crystal & case & method & remark & result \\
\hline
gas-phase protolysis TiCpCl3 + N2H4 → Ti(NH2NH)Cl3 + CpH & - & CCSD(T)//ωB97X-D3(BJ) & the same calculation in ωB97M-V missed its lab check on transition metals' reaction enthalpies & heat of reaction ΔH at 298 K 36.4 kJ mol⁻¹ \\
gas-phase reaction GeH3F + HF → GeH2F2 + H2 & - & PBE0-D3(BJ)//ωB97X-D3(BJ) & - & heat of reaction ΔH at 298 K -53.6 kJ mol⁻¹ \\
the gas-phase protolysis WCl5 + CH3CH2OH → W(CH3CH2O)Cl4 + HCl & - & PBE0-D3(BJ)//ωB97X-D3(BJ) & the same calculation in ωB97M-V missed its lab check on transition metals' reaction enthalpies; strong spin-orbit coupling is left out & heat of reaction ΔH at 298 K -45.3 kJ mol⁻¹ \\
the gas-phase oxidative addition CoH(PF3)3 + SiH2Cl2 → CoH(SiH2Cl)Cl(PF3)3 & - & ωB97M-V//ωB97X-D3(BJ) & this method missed its lab check on transition metals' reaction enthalpies; an atom bridges the metal and another atom in the product & heat of reaction ΔH at 298 K -51.9 kJ mol⁻¹; molar Gibbs energy change on reaction at 100 °C and a pressure of 1 bar 19.4 kJ mol⁻¹; molar Gibbs energy change on reaction at 200 °C and a pressure of 1 bar 38.9 kJ mol⁻¹; molar Gibbs energy change on reaction at 300 °C and a pressure of 1 bar 58.3 kJ mol⁻¹; molar Gibbs energy change on reaction at 400 °C and a pressure of 1 bar 77.6 kJ mol⁻¹ \\
gas-phase protolysis WH2Cp2 + CH3CH2OH → WH2(CH3CH2O)Cp + CpH & - & PBE0-D3(BJ)//ωB97X-D3(BJ) & the same calculation in ωB97M-V missed its lab check on transition metals' reaction enthalpies & heat of reaction ΔH at 298 K 130.4 kJ mol⁻¹ \\
the gas-phase protolysis Rh(MeCp)(chd) + CH3SH → Rh(CH3S)(chd) + MeCpH & MeCpH: 1-methylcyclopentadiene, chd: 1,3-cyclohexadiene & PBE0-D3(BJ)//ωB97X-D3(BJ) & the same calculation in ωB97M-V missed its lab check on transition metals' reaction enthalpies & heat of reaction ΔH at 298 K 118.6 kJ mol⁻¹ \\
gas-phase reaction Sn(NH2)Cl + NH3 → Sn(NH2)2 + HCl & - & PW6B95-D3(BJ)//ωB97X-D3(BJ) & - & heat of reaction ΔH at 298 K 106.3 kJ mol⁻¹ \\
metathesis reaction Mo(CH3)Cl4 + Al(CH3)3 → Mo(CH3)2Cl3 + Al(CH3)2Cl in the gas phase & - & CCSD(T)//ωB97X-D3(BJ) & not checked against measurements & heat of reaction ΔH at 298 K -92.1 kJ mol⁻¹ \\
metathesis reaction HfH(CH3O)3 + SiH4 → HfH2(CH3O)2 + SiH3OCH3 in the gas phase & - & CCSD(T)//ωB97X-D3(BJ) & not checked against measurements & heat of reaction ΔH at 298 K 105.7 kJ mol⁻¹ \\
oxidative-addition channel of the gas-phase Rh(acac)(CO) + PH3 reaction leading to RhH(acac)(PH2)(CO) & acac: acetylacetonate & PW6B95-D3(BJ)//ωB97X-D3(BJ) & the same calculation in ωB97M-V missed its lab check on transition metals' reaction enthalpies; the bond is only partly broken in the product & heat of reaction ΔH at 298 K -121.4 kJ mol⁻¹ \\
the gas-phase ligand exchange ReF6 + AlH(CH3)2 → ReHF5 + Al(CH3)2F & - & CCSD(T)//ωB97X-D3(BJ) & not checked against measurements; strong spin-orbit coupling is left out & heat of reaction ΔH at 298 K -124.8 kJ mol⁻¹ \\
homogeneous gas-phase addition reaction Ir(acac)(1,5-COD) + SiH2Cl2 → IrH(SiHCl2)(acac)(1,5-COD) & acac: acetylacetonate, cod: 1,5-cyclooctadiene & r2SCAN-D4//ωB97X-D3(BJ) & the same calculation in ωB97M-V missed its lab check on transition metals' reaction enthalpies & heat of reaction ΔH at 298 K -79.0 kJ mol⁻¹ \\
the gas-phase protolysis Ti(CH3O)3Cl + CH3OH → Ti(CH3O)4 + HCl & - & r2SCAN-D4//ωB97X-D3(BJ) & the same calculation in ωB97M-V missed its lab check on transition metals' reaction enthalpies & heat of reaction ΔH at 298 K 33.1 kJ mol⁻¹ \\
metathesis reaction WF6 + In(CH3)3 → W(CH3)F5 + In(CH3)2F in the gas phase & - & r2SCAN-D4//ωB97X-D3(BJ) & not checked against measurements & heat of reaction ΔH at 298 K 56.1 kJ mol⁻¹ \\
insertion reaction WOF4 + SiHCl → WO(SiHClF)F3 in the gas phase & - & PW6B95-D3(BJ)//ωB97X-D3(BJ) & the same calculation in ωB97M-V missed its lab check on transition metals' reaction enthalpies & heat of reaction ΔH at 298 K -194.4 kJ mol⁻¹ \\
metathesis reaction ReCl5 + Al(CH3)3 → Re(CH3)Cl4 + Al(CH3)2Cl in the gas phase & - & PBE0-D3(BJ)//ωB97X-D3(BJ) & not checked against measurements; strong spin-orbit coupling is left out & heat of reaction ΔH at 298 K -111.5 kJ mol⁻¹ \\